DFT results

monoclinic P21/c HfO₂ with 6.25% Sc substitution on the cation sublattice and, on the O sublattice, 1.56% charge-compensating plus 1.56% uncompensated vacancies, relaxed lattice parameters and positions (zero stress), one Hf₃₀Sc₂O₆₂ SQS, no configurational averaging | HSE06 on r²SCAN+rVV10 geometries (remark: not checked against measurements) | offset of the highest occupied level from that of the polar Pca2_1 phase, aligned at the anions -0.20 eV | anion-aligned conduction band edge, with the polar Pca21 phase's conduction band edge as zero -0.02 eV
monoclinic P21/c Hf₀.₅Zr₀.₅O₂ doped with 12.5% Sn on the cation sites, relaxed lattice parameters and positions (zero stress), one Hf₁₄Zr₁₄Sn₄O₆₄ SQS, no configurational averaging | HSE06 on r²SCAN+rVV10 geometries (remark: not checked against measurements) | offset of the highest occupied level from that of the polar Pca2_1 phase, aligned at the anions 0.05 eV | anion-aligned conduction band edge, with the polar Pca21 phase's conduction band edge as zero -0.21 eV
antipolar orthorhombic (Pbca) Hf0.5Zr0.5O2 with Ge on 6.25% of the cation sites and uncompensated vacancies on 1.56% of the O sites, stress-free, one quasi-random Hf15Zr15Ge2O63 cell | HSE06 on r²SCAN+rVV10 geometries (remark: not checked against measurements) | offset of the highest occupied level from that of the polar Pca2_1 phase, aligned at the anions 0.04 eV | anion-aligned conduction band edge, with the polar Pca21 phase's conduction band edge as zero 0.22 eV
monoclinic (P21/c) Hf0.5Zr0.5O2 with Ga on 12.5% of the cation sites and compensating vacancies on 3.12% of the O sites, stress-free, one quasi-random Hf14Zr14Ga4O62 cell | HSE06 on r²SCAN+rVV10 geometries (remark: not checked against measurements) | offset of the highest occupied level from that of the polar Pca2_1 phase, aligned at the anions 0.02 eV | anion-aligned conduction band edge, with the polar Pca21 phase's conduction band edge as zero -0.07 eV
Lu-substituted Pbca HfO₂ (antipolar orthorhombic), Lu/(all cations) = 18.8%, compensating O vacancy site fraction = 4.69%, relaxed lattice parameters and positions (zero stress), one Hf₂₆Lu₆O₆₁ SQS, no configurational averaging | HSE06 on r²SCAN+rVV10 geometries (remark: not checked against measurements; the polar phase is strongly distorted; a more distorted form of the stress-free polar phase is lower) | offset of the highest occupied level from that of the polar Pca2_1 phase, aligned at the anions 0.04 eV | anion-aligned conduction band edge, with the polar Pca21 phase's conduction band edge as zero 0.10 eV
centrosymmetric orthorhombic (Pbcn) HfO₂ with Ti dopants on 6.25% of the metal sites, relaxed lattice parameters and positions (zero stress), one Hf₃₀Ti₂O₆₄ SQS, no configurational averaging | HSE06 on r²SCAN+rVV10 geometries (remark: not checked against measurements) | offset of the highest occupied level from that of the polar Pca2_1 phase, aligned at the anions -0.38 eV | anion-aligned conduction band edge, with the polar Pca21 phase's conduction band edge as zero 0.22 eV
Gd,Nb co-doped antipolar orthorhombic Pbca ZrO₂ with 3.12% Gd and 3.12% Nb on the cation sites, relaxed lattice parameters and positions (zero stress), one Zr₃₀GdNbO₆₄ SQS, no configurational averaging | HSE06 on r²SCAN+rVV10 geometries (remark: not checked against measurements; 4f levels left out) | offset of the highest occupied level from that of the polar Pca2_1 phase, aligned at the anions -0.13 eV | anion-aligned conduction band edge, with the polar Pca21 phase's conduction band edge as zero -0.05 eV
Sb-substituted Pbca ZrO₂ (antipolar orthorhombic), Sb/(all cations) = 18.8%, compensating O vacancy site fraction = 4.69%, relaxed lattice parameters and positions (zero stress), one Zr₂₆Sb₆O₆₁ SQS, no configurational averaging | HSE06 on r²SCAN+rVV10 geometries (remark: not checked against measurements; a more distorted form of the stress-free antipolar phase is lower) | offset of the highest occupied level from that of the polar Pca2_1 phase, aligned at the anions 0.25 eV | anion-aligned conduction band edge, with the polar Pca21 phase's conduction band edge as zero -0.18 eV
monoclinic (P21/c) ZrO2 with Gd on 6.25% of the cation sites and Nb on 6.25% of the cation sites, stress-free, one quasi-random Zr28Gd2Nb2O64 cell | HSE06 on r²SCAN+rVV10 geometries (remark: not checked against measurements; 4f levels left out) | offset of the highest occupied level from that of the polar Pca2_1 phase, aligned at the anions -0.02 eV | anion-aligned conduction band edge, with the polar Pca21 phase's conduction band edge as zero -0.10 eV
P42/nmc-phase ZrO₂ whose cation sites are 6.25% Sm and whose O sites are 1.56% vacant, the vacancies compensating the dopant, relaxed lattice parameters and positions (zero stress), one Zr₃₀Sm₂O₆₃ SQS, no configurational averaging | HSE06 on r²SCAN+rVV10 geometries (remark: not checked against measurements; 4f levels left out) | offset of the highest occupied level from that of the polar Pca2_1 phase, aligned at the anions -0.13 eV | anion-aligned conduction band edge, with the polar Pca21 phase's conduction band edge as zero 0.72 eV
HfO₂, tetragonal, S.G. P42/nmc, cation sites 6.25% In and 6.25% Nb, relaxed lattice parameters and positions (zero stress), one Hf₂₈In₂Nb₂O₆₄ SQS, no configurational averaging | HSE06 on r²SCAN+rVV10 geometries (remark: not checked against measurements; the tetragonal cell is distorted, and is tetragonal only on average) | offset of the highest occupied level from that of the polar Pca2_1 phase, aligned at the anions -0.07 eV | anion-aligned conduction band edge, with the polar Pca21 phase's conduction band edge as zero -0.02 eV
P42/nmc-phase Hf₀.₅Zr₀.₅O₂ whose cation sites are 12.5% La and whose anion sites are 6.25% F, relaxed lattice parameters and positions (zero stress), one Hf₁₄Zr₁₄La₄O₆₀F₄ SQS, no configurational averaging | HSE06 on r²SCAN+rVV10 geometries (remark: not checked against measurements; the tetragonal cell is distorted, and is tetragonal only on average) | offset of the highest occupied level from that of the polar Pca2_1 phase, aligned at the anions -0.08 eV | anion-aligned conduction band edge, with the polar Pca21 phase's conduction band edge as zero 0.02 eV
tetragonal (P42/nmc) ZrO2 with Sc on 18.8% of the cation sites and compensating vacancies on 4.69% of the O sites, stress-free, one quasi-random Zr26Sc6O61 cell | HSE06 on r²SCAN+rVV10 geometries (remark: not checked against measurements; a more distorted form of the stress-free polar phase is lower) | offset of the highest occupied level from that of the polar Pca2_1 phase, aligned at the anions -0.08 eV | anion-aligned conduction band edge, with the polar Pca21 phase's conduction band edge as zero 0.44 eV
Sc,Nb co-doped antipolar orthorhombic Pbca HfO₂ with 6.25% Sc and 6.25% Nb on the cation sites, relaxed lattice parameters and positions (zero stress), one Hf₂₈Sc₂Nb₂O₆₄ SQS, no configurational averaging | HSE06 on r²SCAN+rVV10 geometries (remark: not checked against measurements) | offset of the highest occupied level from that of the polar Pca2_1 phase, aligned at the anions -0.13 eV | anion-aligned conduction band edge, with the polar Pca21 phase's conduction band edge as zero -0.09 eV
monoclinic (P21/c) HfO2 with Al on 6.25% of the cation sites and Nb on 6.25% of the cation sites, stress-free, one quasi-random Hf28Al2Nb2O64 cell | HSE06 on r²SCAN+rVV10 geometries (remark: not checked against measurements) | offset of the highest occupied level from that of the polar Pca2_1 phase, aligned at the anions 0.05 eV | anion-aligned conduction band edge, with the polar Pca21 phase's conduction band edge as zero -0.12 eV
Ti-doped tetragonal HfO₂ (P42/nmc) with 9.38% of the cation sites substituted, relaxed lattice parameters and positions (zero stress), one Hf₂₉Ti₃O₆₄ SQS, no configurational averaging | HSE06 on r²SCAN+rVV10 geometries (remark: not checked against measurements; the tetragonal cell is distorted, and is tetragonal only on average) | offset of the highest occupied level from that of the polar Pca2_1 phase, aligned at the anions -0.12 eV | anion-aligned conduction band edge, with the polar Pca21 phase's conduction band edge as zero 0.41 eV
Ca-substituted Pbca HfO₂ (antipolar orthorhombic), Ca/(all cations) = 6.25%, compensating O vacancy site fraction = 3.12%, relaxed lattice parameters and positions (zero stress), one Hf₃₀Ca₂O₆₂ SQS, no configurational averaging | HSE06 on r²SCAN+rVV10 geometries (remark: not checked against measurements) | offset of the highest occupied level from that of the polar Pca2_1 phase, aligned at the anions -0.09 eV | anion-aligned conduction band edge, with the polar Pca21 phase's conduction band edge as zero 0.06 eV
HfO₂, tetragonal, S.G. P42/nmc, cation sites 12.5% La and 6.25% Mo, relaxed lattice parameters and positions (zero stress), one Hf₂₆La₄Mo₂O₆₄ SQS, no configurational averaging | HSE06 on r²SCAN+rVV10 geometries (remark: not checked against measurements; the tetragonal cell is distorted, and is tetragonal only on average) | offset of the highest occupied level from that of the polar Pca2_1 phase, aligned at the anions -0.07 eV | anion-aligned conduction band edge, with the polar Pca21 phase's conduction band edge as zero 0.50 eV
(Al, Nb) co-doped monoclinic HfO₂ (P21/c) with 3.12% Al and 3.12% Nb on the cation sites, relaxed lattice parameters and positions (zero stress), one Hf₃₀AlNbO₆₄ SQS, no configurational averaging | HSE06 on r²SCAN+rVV10 geometries (remark: not checked against measurements) | offset of the highest occupied level from that of the polar Pca2_1 phase, aligned at the anions 0.02 eV | anion-aligned conduction band edge, with the polar Pca21 phase's conduction band edge as zero -0.02 eV
P42/nmc HfO₂ containing 12.5 cation% Al, 6.25 cation% Ge and compensating vacancies on 3.12% of O sites, relaxed lattice parameters and positions (zero stress), one Hf₂₆Al₄Ge₂O₆₂ SQS, no configurational averaging | HSE06 on r²SCAN+rVV10 geometries (remark: not checked against measurements; the polar phase is strongly distorted; the tetragonal cell is distorted, and is tetragonal only on average) | offset of the highest occupied level from that of the polar Pca2_1 phase, aligned at the anions 0.05 eV | anion-aligned conduction band edge, with the polar Pca21 phase's conduction band edge as zero 0.41 eV
non-polar orthorhombic (Pbcn) HfO2 with La on 6.25% of the cation sites, Al on 6.25% of the cation sites and compensating vacancies on 3.12% of the O sites, stress-free, one quasi-random Hf28La2Al2O62 cell | HSE06 on r²SCAN+rVV10 geometries (remark: not checked against measurements; the polar phase is strongly distorted) | offset of the highest occupied level from that of the polar Pca2_1 phase, aligned at the anions -0.36 eV | anion-aligned conduction band edge, with the polar Pca21 phase's conduction band edge as zero 0.03 eV
monoclinic (P21/c) HfO2 with Ca on 3.12% of the cation sites, compensating vacancies on 1.56% of the O sites and uncompensated vacancies on 1.56% of the O sites, stress-free, one quasi-random Hf31CaO62 cell | HSE06 on r²SCAN+rVV10 geometries (remark: not checked against measurements) | offset of the highest occupied level from that of the polar Pca2_1 phase, aligned at the anions -0.18 eV | anion-aligned conduction band edge, with the polar Pca21 phase's conduction band edge as zero -0.05 eV
ZrO₂, tetragonal, S.G. P42/nmc, cation sites 6.25% Lu and 6.25% Nb, relaxed lattice parameters and positions (zero stress), one Zr₂₈Lu₂Nb₂O₆₄ SQS, no configurational averaging | HSE06 on r²SCAN+rVV10 geometries (remark: not checked against measurements) | offset of the highest occupied level from that of the polar Pca2_1 phase, aligned at the anions -0.12 eV | anion-aligned conduction band edge, with the polar Pca21 phase's conduction band edge as zero 0.00 eV
6.25% Ge-substituted monoclinic ZrO₂, P21/c, with dopant layers occupying successive neighbouring cation planes perpendicular to c of the polar phase, Zr₃₀Ge₂O₆₄ supercell, cell shape and volume relaxed to zero stress | HSE06 on r²SCAN+rVV10 geometries (remark: not checked against measurements) | offset of the highest occupied level from that of the polar Pca2_1 phase, aligned at the anions 0.00 eV | anion-aligned conduction band edge, with the polar Pca21 phase's conduction band edge as zero -0.31 eV
O-deficient, Mg-doped monoclinic Hf₀.₅Zr₀.₅O₂ (P21/c), 9.38% of cation sites holding Mg and 4.69% of O sites empty for charge neutrality, relaxed lattice parameters and positions (zero stress), one Zr₁₅Hf₁₄Mg₃O₆₁ SQS, no configurational averaging | HSE06 on r²SCAN+rVV10 geometries (remark: not checked against measurements) | offset of the highest occupied level from that of the polar Pca2_1 phase, aligned at the anions -0.16 eV | anion-aligned conduction band edge, with the polar Pca21 phase's conduction band edge as zero -0.12 eV
antipolar orthorhombic (Pbca) Hf₀.₅Zr₀.₅O₂ doped with 6.25 cat.% Te, relaxed lattice parameters and positions (zero stress), one Hf₁₅Zr₁₅Te₂O₆₄ SQS, no configurational averaging | HSE06 on r²SCAN+rVV10 geometries (remark: not checked against measurements) | offset of the highest occupied level from that of the polar Pca2_1 phase, aligned at the anions 0.02 eV | anion-aligned conduction band edge, with the polar Pca21 phase's conduction band edge as zero -0.15 eV